Calculations on monoclinic MnTeY3 (P21/m, monoclinic) with r2SCAN+rVV10 yield a worst-axis ρ0λ of 90.8 ×10⁻¹⁶ Ω m².
With r²SCAN, we obtain for Fe2CoNi8 (C2/m) a worst-axis ρ0λ of 11.0 ×10⁻¹⁶ Ω m² and a transport spin polarization Pt of 79 %.